Simulation summary

Mo3Te4(10-11) [R-3] deposited on Cu(100) [Fm-3m] was studied in r2SCAN+rVV10, where its work of separation equals 1.52 J m⁻², its shortest nearest-neighbor distance across the interface equals 2.49 Å and its Φ(Mo3Te4) − Φ(Cu) equals 0.435 eV.
SrTe(100) [Fm-3m] deposited on Ca3VN3(100) [Cmcm] was studied in r2SCAN+rVV10, where its work of separation equals 0.720 J m⁻², its shortest nearest-neighbor distance across the interface equals 2.58 Å and its interface dipole (ID) equals 1.23 eV.
Within r2SCAN+rVV10, Cmcm ZrTe5(010) on Fm-3m Pd(110) is found to have a work of separation of 2.00 J m⁻², a shortest nearest-neighbor distance across the interface of 2.55 Å and a Φ(ZrTe5) − Φ(Pd) of -0.395 eV.
Within r2SCAN+rVV10, Pt(100) [Fm-3m] deposited on FePt(101) [P4/mmm], coincidence cell 3 is found to have a work of separation of 4.26 J m⁻², a shortest nearest-neighbor distance across the interface of 2.52 Å and a Φ(Pt) − Φ(FePt) of 1.07 eV.
Sn(100) [I41/amd] deposited on TiIr3(100) [Pm-3m] was studied in r2SCAN+rVV10, where its work of separation equals 3.80 J m⁻², its shortest nearest-neighbor distance across the interface equals 2.64 Å and its Φ(Sn) − Φ(TiIr3) equals -1.08 eV.
Within r2SCAN+rVV10, Ni3Sn4(100) [C2/m] deposited on ThOS(001) [P4/nmm], coincidence cell 2 (remark: this method failed a lab check: work of separation) is found to have a work of separation of 1.47 J m⁻².
Within r2SCAN+rVV10, InVO4(010) [Cmcm] deposited on RbLuS2(0001) [R-3m] is found to have a work of separation of 0.499 J m⁻², a shortest nearest-neighbor distance across the interface of 2.84 Å and an interface dipole (ID) of 4.19 eV.
Within r2SCAN+rVV10, GaSb(100) [F-43m] deposited on ZrS2(0001) [P-3m1] is found to have a work of separation of 0.318 J m⁻², a shortest nearest-neighbor distance across the interface of 2.46 Å and an interface dipole (ID) of -0.820 eV.